DFT results

With r2SCAN+rVV10, we obtain for the reaction Si-O + H2O → Si-OH + H-O of one molecule with one Si-O bond in amorphous SiO2 with one OH group to six Si (modelled as Si36O75H6) (at one 1.62 Å bond picked for a low product, with the attacked Si bonded to 4 O, and the leaving O to 2 Si at an angle of 152° to the bond, in the product) (remark: the glass is a bond-switching model) a Si–O distance (attacked atom to leaving atom) of 3.74 Å, an interatomic distance from the attacked Si center to the O of the reacting molecule of 1.63 Å, a distance d(O–H) between the molecule's O and the H being transferred of 1.58 Å and a distance between the leaving-group oxygen and the transferring hydrogen of 0.99 Å.